monoclinic BiInS3 (P2_1/m), v_S, site 2e, (x, y, z) = (0.75, 0.25, 0.48), μ limit with the lowest defect E_form by r²SCAN+rVV10 with HSE06 band edges (remark: further charges may be stable) -> formation energy with Fermi level at valence band top (charge +2) -1.09 eV, formation energy with Fermi level at valence band top (charge +1) 0.06 eV, formation energy with Fermi level at valence band top (charge 0) 0.88 eV